Computed values

Task: estimate the DFT (PBEsol) result for titanium niobium silicide (TiNbSi2) (Cmmm, #65) (remark: without LO-TO splitting).
Answer: ω_max(Γ) 383 cm-1

Q: What does DFT (PBE) give for a sheet of PbBi2Se4 (+2% uniaxial strain in its plane, at right angles to a shortest lattice vector)?
A: The E_vac − E_VBM is 5.94 eV.

Q: What does DFT (PBE) give for Sr2ZrPbO6 (P4/mmm) (on the lattice of Sr2TiPbO6)?
A: The conduction-band effective mass is 0.25 m₀.

Task: estimate the PET-OMAD-S (machine-learned potential) result for ordered Hg0.25Zn0.75Te (P3m1, #156).
Answer: enthalpy of formation -0.32 eV per atom

Task: estimate the PET-OMat-S (machine-learned potential) result for AuCuIn2Sn4 (P-3m1).
Answer: enthalpy of formation -0.01 eV per atom

Task: estimate the DFT (PBEsol) result for bismuth ferrite (R3c, #161) (biaxially strained by +1.5% in the (0001) plane, cell otherwise fixed) (remark: not the ground state; doubtful).
Answer: elastic strain energy 4.596 meV per atom

Task: estimate the PET-OMat-S (machine-learned potential) result for wurtzite InAs (P63mc) (+1% biaxial strain in the (11-20) plane, other dimensions held).
Answer: elastic strain energy 2.131 meV per atom and ⟨σ∥⟩ (tension positive) 1.108 GPa

Task: estimate the DFT (PBE) result for Fe2CoNi intermetallic (P2/m, #10).
Answer: enthalpy of formation 0.02 eV per atom

Task: estimate the DFT (PBEsol) result for scandium gallium aluminum nitride (Sc2GaAlN4) (P4/mmm, #123).
Answer: θD from elastic constants 860.7 K

Task: estimate the DFT (PBEsol) result for europium niobium oxide (EuNb2O6) (P4/mmm, #123) (uniaxial strain ∥ [001]: +2%).
Answer: lattice constant a 3.896 Å, lattice constant c 8.083 Å, ρ_calc 5.870 g cm⁻³, mean distance to the closest neighbouring atom 2.050 Å, min. Nb–1NN distance 1.929 Å and maximum distance from Nb to its first-shell neighbors 2.112 Å

Task: estimate the DFT (PBE) result for PtNi3Ga4 intermetallic (R3, #146) (biaxially strained by +1.5% in the (0001) plane).
Answer: volume 13.7 Å^3/atom

Task: estimate the DFT (PBEsol) result for ordered Ge0.5Si0.5O2 (C2, #5) (at 6 gigapascals).
Answer: maximum distance from Si to its first-shell neighbors 1.632 Å and ΔV/V0 -17.00 %

Task: estimate the DFT (PBEsol) result for niobium zirconium oxide (NbZr3O8) (P-4m2, #115) (biaxially strained by -1% in the (001) plane).
Answer: strain perpendicular to the (001) plane 0.500 %

Task: estimate the PBE+D3(BJ) result for ZnSnF6 (Pm).
Answer: incompressibility 54 GPa

Q: What does PET-OMat-S (machine-learned potential) give for thallium scandium oxide (TlScO2) (R-3m, #166) (remark: without LO-TO splitting)?
A: The ω_max(Γ) is 485 cm-1.

Task: estimate the SevenNet-0 (machine-learned potential) result for cobalt vanadium telluride (CoVTe4) (P-6m2, #187) (remark: doubtful: it includes the strain energy of another functional's geometry).
Answer: enthalpy of formation -0.24 eV per atom

Task: estimate the DFT (PBE) result for Ge2Ni3PdSi2 (Pm, #6) (at 10 gigapascals).
Answer: volume 13.0 Å^3/atom

Q: What does PET-MAD-S 1.6+D3(BJ) (machine-learned potential) give for PbTiN2 (P3m1) (remark: doubtful: the cell is unstable against strain in DFT)?
A: The C11 is 182.7 GPa, the C12 is 89.14 GPa, the C13 is 12.51 GPa, the C33 is 50.52 GPa and the C44 is -106.0 GPa.

Q: What does DFT (PBEsol) give for gold indium oxide (AuInO2) (R-3m, #166)?
A: The volume is 14.7 Å^3/atom.

Task: estimate the GW (G0W0 from PBE) result for ordered Hf0.5Zr0.5S2 (P2/m, #10) (biaxially strained by -1% in the (100) plane).
Answer: calculated direct gap Eg,dir 1.698 eV

Task: estimate the TASK result for ordered Hg0.5Zn0.5S (P3m1, #156).
Answer: hole conductivity effective mass (directional harmonic mean) 0.451 m₀

Q: What does DFT (PBEsol) give for CdGa2O4 (R3m)?
A: The lattice constant a is 5.958 Å, the lattice constant c is 16.30 Å, the ρ_calc is 6.279 g cm⁻³, the mean distance to the closest neighbouring atom is 1.961 Å, the min. Ga–1NN distance is 1.846 Å and the maximum distance from Ga to its first-shell neighbors is 2.059 Å.
As measured, CdGa2O4 (spinel, Fd-3m) has a density of 6.62 g/cm³ (X-ray density).

Task: estimate the DFT-LDA result for Fe2Co3Ni3 intermetallic (P-4m2, #115) (biaxially strained by -1% in the (001) plane).
Answer: calculated bandgap energy 0.00 eV

Q: What does PET-OMAD-S (machine-learned potential) give for Au2PdIn3Sn6 intermetallic (Cm, #8) (biaxially strained by +0.75% in the (100) plane)?
A: The elastic strain energy is 0.480 meV per atom and the ⟨σ∥⟩ (tension positive) is 0.422 GPa.